Task: estimate the PBE result for Li5AlB2 in P3m1.
Answer: calculated density 1.14 g cm⁻³, decomposition energy (negative if stable) 52 meV/atom, cohesive energy of the solid 3.09 eV/atom and density of states at the Fermi level 0.32 per eV per atom

Q: What does r2SCAN+D3 give for PtLu2H2Se in P-6m2?
A: The calculated density is 11.40 g cm⁻³.

Q: What does r2SCAN give for Ba2CaTeO6 in Fm-3m?
A: The calculated density is 6.01 g cm⁻³, the decomposition energy (negative if stable) is -93 meV/atom and the cohesive energy of the solid is 5.18 eV/atom.
Experiment gives it a density of 6.04 g/cm³ (perovskite-type, X-ray density).

Task: estimate the PBE result for Re3Ti3Si2P in P-62m.
Answer: calculated density 10.20 g cm⁻³, decomposition energy (negative if stable) -18 meV/atom, cohesive energy of the solid 6.55 eV/atom and density of states at the Fermi level 0.27 per eV per atom

Task: estimate the r2SCAN result for ordered K0.25Na0.75MgBO3 in R3.
Answer: calculated density 2.57 g cm⁻³, decomposition energy (negative if stable) 20 meV/atom and cohesive energy of the solid 5.51 eV/atom

Q: What does r2SCAN give for TlSe in R-3m?
A: The calculated density is 8.41 g cm⁻³, the decomposition energy (negative if stable) is 41 meV/atom, the cohesive energy of the solid is 2.64 eV/atom and the density of states at the Fermi level is 0.18 per eV per atom.
When TlSe (tetragonal, I4/mcm) is measured, the density is 8.15 g/cm³.

Task: estimate the r2SCAN+rVV10 result for the lithium gold iodide Li3Au2I5 in C222.
Answer: calculated density 5.20 g cm⁻³, decomposition energy (negative if stable) 57 meV/atom and cohesive energy of the solid 2.76 eV/atom

Q: What does r2SCAN give for NiPtCuGa intermetallic in P4/nmm?
A: The calculated density is 12.71 g cm⁻³, the decomposition energy (negative if stable) is 22 meV/atom, the cohesive energy of the solid is 4.64 eV/atom and the density of states at the Fermi level is 0.32 per eV per atom.

Q: What does r2SCAN+rVV10 give for the sodium copper telluride NaCuTe2 in I-4m2?
A: The calculated density is 5.36 g cm⁻³, the decomposition energy (negative if stable) is 101 meV/atom, the cohesive energy of the solid is 2.94 eV/atom and the density of states at the Fermi level is 0.27 per eV per atom.

Q: What does r2SCAN give for Sc2TcIn intermetallic in P4/mmm?
A: The calculated density is 6.42 g cm⁻³, the decomposition energy (negative if stable) is 7 meV/atom, the cohesive energy of the solid is 4.63 eV/atom and the density of states at the Fermi level is 0.66 per eV per atom.

Task: estimate the r2SCAN result for TiVB4 in P6/mmm.
Answer: calculated density 4.84 g cm⁻³, decomposition energy (negative if stable) 4 meV/atom, cohesive energy of the solid 6.63 eV/atom and density of states at the Fermi level 0.31 per eV per atom

Task: estimate the PBEsol result for Mg3Ho5P5S2 in P3m1.
Answer: calculated density 5.88 g cm⁻³ and density of states at the Fermi level 0.19 per eV per atom

Task: estimate the r2SCAN result for Rh2O3 (rhodium sesquioxide) in R-3c.
Answer: calculated density 7.97 g cm⁻³, decomposition energy (negative if stable) 7 meV/atom and cohesive energy of the solid 4.77 eV/atom
Experimentally, Rh2O3 (R-3c) has a density of 8.2 g/cm³ (rhombohedral).

Task: estimate the r2SCAN+rVV10 result for ZnAg2GeS4 in Pmn21.
Answer: calculated density 4.74 g cm⁻³, decomposition energy (negative if stable) 13 meV/atom and cohesive energy of the solid 3.51 eV/atom
Experiment gives ZnAg2GeS4 (tetragonal) a density of 4.6799 g/cm³ (calculated from X-ray cell).

Q: What does r2SCAN+rVV10 give for the lithium tantalum nitride LiTaN2 in P63/mmc?
A: The calculated density is 8.51 g cm⁻³ and the cohesive energy of the solid is 6.12 eV/atom.

Task: estimate the r2SCAN result for the manganese iron aluminum carbide Mn3Fe6Al3C2 in P4/mmm.
Answer: calculated density 6.18 g cm⁻³, decomposition energy (negative if stable) 104 meV/atom, cohesive energy of the solid 4.62 eV/atom and density of states at the Fermi level 0.69 per eV per atom